Calculated properties

At the MACE-MPA-0 (machine-learned potential) level, monoclinic ZrTa2NbSi2 (Cm) shows an E_f of -0.6 eV atom⁻¹. According to vdW-DF-cx+U, monoclinic GdGaO3 (C2/m) has a total magnetic moment per atom of 1.4 μB per atom.